First-principles data

r2SCAN run on Ti5TaAu2 (space group P-4m2) finished: enthalpy of formation = -0.36 eV/atom
r2SCAN run on Ca₃Pd₆SnPb₂ (space group Immm) finished: enthalpy of formation = -0.64 eV/atom
PBEsol run on CsIrSe₂ (space group R3m) finished: enthalpy of formation = -0.61 eV/atom
PBEsol run on SrPb2Te3 (space group P-3m1) finished: enthalpy of formation = -0.81 eV/atom
r2SCAN+SOC run on SnPb₅C₂ (space group I-4) (remark: doubtful: it includes the strain energy of another functional's geometry) finished: enthalpy of formation = 0.90 eV/atom
MS-B86bl run on AuMg₅ (space group P-62m) finished: enthalpy of formation = -0.24 eV/atom
MACE-MPA-0 (machine-learned potential) run on AlGa3N2P2 (space group P3m1) finished: enthalpy of formation = -0.29 eV/atom
r2SCAN run on Bi₂SeS (space group R3m) finished: enthalpy of formation = -0.13 eV/atom